SrTiV2O8 in P-3, no. 147, using the SrGeV2O8 cell parameters / MVS / theoretical bandgap 3.21 eV
Ga2AlSb2As in C222_1, no. 20 / r2SCAN (remark: without LO-TO splitting) / highest optical phonon frequency at Γ 348 cm⁻¹